DFT results

Within r2SCAN, RbAgBr3 in P21/c is found to have a density of 4.45 g/cm³, an energy above competing phases of 40 meV/atom and a cohesive energy of 2.54 eV/atom.
LiCoVSiO6 in C2 was studied in r²SCAN+U, where its lesser of the donor's d share of the valence edge and the acceptor's d share of the conduction edge equals 67 %.